## otherwise H-covered Si(001)-2×1 with unrebonded SB steps, reaction SiH3* + H* → SiH2* + H2(g) (elimination from an adsorbed fragment; the group's H leaves with the other site's H) at two neighbouring atoms of a step's edge (Si-SiH3 and Si-H), 4.73 nm² cell
RPBE//r2SCAN+rVV10 results
remark: not checked against measurements; other bonds change too; the path's product lies well above the lowest
energy barrier of the reverse surface reaction, from adsorbed products: 0.52 eV